Calculated properties

At the PBE0 level, alpha-eucryptite (AlLiSiO4) shows a calculated energy band gap of 7.79 eV.
According to r2SCAN, Mo2VP (P42/mmc) has a ΔEf of -0.38 eV/atom.
According to PBE, PtPdLiAs (P4/nmm) has a total magnetic moment per atom of 0.00 μB per atom.
At the r2SCAN level, BaCu2O4 (I41/a) shows a crystallographic density Dx of 5.87 g cm⁻³, an E_hull (compound itself excluded from the hull) of 42 meV atom⁻¹ and a cohesive energy (E_coh) of 4.43 eV/atom.
At the r2SCAN level, Ti4H (Pm-3m) shows a total magnetic moment per atom of 0.00 μB per atom.
According to r2SCAN, CuPt4Co3 (I4/mmm) has a crystallographic density Dx of 15.61 g cm⁻³, an E_hull (compound itself excluded from the hull) of 24 meV atom⁻¹, a cohesive energy (E_coh) of 5.23 eV/atom and a total density of states (TDOS) at EF of 0.54 per eV per atom.
At the r2SCAN+U+rVV10 level, V2PdBr6 (P-31m) shows a largest local moment of 2.55 μ_B and a magnetic polarization J of 0.00 T.
According to DD-r2SCANH with spin-orbit coupling, MgRb2Br4 (I4/mmm) has a DD-r2SCANH minimum direct gap minus fundamental gap of 0.17 eV.
According to a learned potential, which relaxed it where DFT didn't, ZnRu2LiP2 (P4mm) has a volume after relaxation with a machine-learning potential only of 14.59 Å3/atom, a formation energy (MLIP relaxation, no DFT) of -0.544 eV/atom and an energy above hull after MLIP-only relaxation of 28 meV atom⁻¹.
According to r2SCAN, Al2CuSi4O12 (C2) has a ΔEf of -2.74 eV/atom.
According to r2SCAN, GeRuO4 (I41md) has a ΔEf of -1.50 eV/atom.
At the r2SCAN level, Pb6PrLi (Fm-3m) shows a ΔEf of -0.31 eV/atom.
At the r2SCAN level, CsPbF3 (P213) shows a calculated energy band gap of 4.52 eV.
At the r2SCAN linear response level, CrSe2O6 (P21/c) (transition: Curie) shows a Weiss constant θ from linear-response Jij of 130 K, a magnon bandwidth from linear-response theory of 64 meV and a linear-response spin-wave stiffness constant of 132 meV Å².
According to r2SCAN+U, NiV2O6 (P42/mnm) has a ΔEf of -2.01 eV/atom.
At the r2SCAN+rVV10 level, SnAu2Br2F4 (Fmmm) shows a crystallographic density Dx of 6.85 g cm⁻³, an E_hull (compound itself excluded from the hull) of 44 meV atom⁻¹ and a cohesive energy (E_coh) of 3.44 eV/atom.
According to r2SCAN+U, MnSr2GeO6 (Fm-3m) has a crystallographic density Dx of 6.01 g cm⁻³.
At the r2SCAN+U level, MnNaCs2F6 (I4/mmm) shows a rigidity modulus of 21.2 GPa and a Young's modulus E of 54 GPa.
According to r2SCAN, GaCoFe2 (P4/mmm) has a crystallographic density Dx of 8.17 g cm⁻³, a cohesive energy (E_coh) of 4.29 eV/atom and a total density of states (TDOS) at EF of 0.491 per eV per atom.
At the r2SCAN+U level, NaCrTc2O6 (R3) shows a calculated energy band gap of 1.42 eV.
At the r2SCAN+rVV10 level, thorium triselenide (ThSe3) (P21/m) shows a rigidity modulus of 17 GPa and a Young's modulus E of 43 GPa.
According to r2SCAN, Mn2Sr3P2F4 (I4/mmm) has a ΔEf of -2.80 eV/atom.
At the PBE level, V2GdB6 (P6/mmm) shows a ΔEf of -0.67 eV/atom.
According to PBE, CaLiSb (Pnma) has a crystallographic density Dx of 3.78 g cm⁻³, an E_hull (compound itself excluded from the hull) of -110 meV atom⁻¹ and a cohesive energy (E_coh) of 3.02 eV/atom.